{"formula": "transition state of the gas-phase protolysis Ir(acac)3 + CH3OH → Ir(CH3O)(acac)2 + Hacac", "case": "singlet path; Hacac: acetylacetone (enol), acac: acetylacetonate", "xc": "ωB97X-D3(BJ)", "Ir-O distance (breaking bond) [Å]": 2.08, "Ir–O Mayer BO (bond being broken)": 0.39, "H-O distance (breaking bond) [Å]": 2.10, "H–O Mayer BO (bond being broken)": 0.00, "r_Ir–O (forming bond) [Å]": 1.99, "Ir–O Mayer bond order (forming bond)": 0.69}